Computed values

Formula; Space group; Functional; Calculated band gap [eV]
GaAlTe2; P-6m2; r2SCAN+rVV10; 0.81
KGeON; Pca21, No. 29; DFT (r2SCAN); 3.48